Simulation summary

According to DFT (r2SCAN), the La-Y-Ag compound La₃YAg₄ (P4/mmm, no. 123) has a resistivity times mean free path along worst axis of 16.9 ×10⁻¹⁶ Ω m².